| Crystal | System | Theory | Remark | ν̃_harm [cm-1] |
|---|---|---|---|---|
| (-111) facet of monoclinic HfO2 hydroxylated to 2.3 terminal and 2.3 bridging OH sites per nm² | band of the bend of OH bonded to two Hf (the 2nd highest in wavenumber of 5 such; one mode per cell) at the reacting site before the step O-H* + O-HfCl3* → (O)2HfCl2* + HCl (earlier: HfCl4 binds at O-H and loses Cl as HCl), computational cell 1.3 nm² in area | rev-vdW-DF2 | such values missed their lab check in r2SCAN+rVV10 | 936 |